When Cd3ZnSeTe3 (R3m) (-2.25% biaxial strain in the (10-10) plane) is calculated with GGA-PBEsol, the frequency of the lowest Γ-point optical mode (negative values denote imaginary frequencies) is 20.61 cm-1.
We ran MS0 on Pt2InZn (Pmmm) and found that its cell volume per atom is 15.5 Å³/atom.
We ran PET-MAD-S 1.6+D3(BJ) (machine-learned potential) on LiCa2NS (P4/mmm) and found that its bulk modulus B is 70 GPa.
When Sc4PdPt3Zn2 (Cm) is calculated with MACE-MPA-0 (machine-learned potential), the cell volume per atom is 18.4 Å³/atom.
We ran GGA-PBEsol on TiCr5Se6 (P-31m) (remark: doubtful: the cell and its end members may not have kept one structure) and found that its excess enthalpy over a mechanical mixture of P63/mmc TiSe and P63/mmc CrSe is 12.56 meV/atom.
We ran GGA-PBEsol on PtNi3Al4 (Im-3m) and found that its λep is 0.390 and its conduction-electron mean free path at 300 K is 12.17 nm.
We ran LDA on WS2O (P6/mmm) (remark: doubtful: the cell and its end members may not have kept one structure) and found that its excess enthalpy over a mechanical mixture of P6/mmm WO3 and P6/mmm WS3 is -2.123 meV/atom.
When YSc2Al3N6 (P-3m1) is calculated with rMS-RPBEl, the cell volume per atom is 10.6 Å³/atom.
We ran GGA-PBEsol on Mg4GeSe5 (I4/m) (remark: without LO-TO splitting) and found that its maximum zone-center phonon frequency (no LO-TO splitting) is 235 cm-1.
We ran r²SCAN on CdHgZnS3 (Imm2) and found that its computed smallest direct gap is 1.051 eV.
As measured, MnAu2 (I4/mmm) has an ordered moment of 3.04 μB (tetragonal, for Mn, 290 K). When MnAu2 (I4/mmm) is calculated with LDA, the DOS within ~0.2 eV of EF is 0.333 states/eV per atom, the avg. Fermi velocity vF is 7.254 10⁵ m/s, the spin polarization near EF is -6.91 % and the largest atomic spin magnetic moment is 3.572 μ_B.
We ran GGA-PBEsol on WPtCd (P4/nmm) (+3% biaxial strain parallel to (001)) and found that its cell volume per atom is 17.0 Å³/atom.
When PtAl3 (Cmcm) is calculated with HSE06, the computed energy gap is 0.00 eV.
We ran HSE06 on Au2ZnSiS4 (I-42m) and found that its cell volume per atom is 20.6 Å³/atom.
When MoIr2 (Cmcm) is calculated with GGA-PBEsol, the cell volume per atom is 14.3 Å³/atom.
We ran TASK on RaP2O6 (P-31m) (remark: doubtful) and found that its hole eff. mass (directional harmonic avg.) is 2.825 m₀.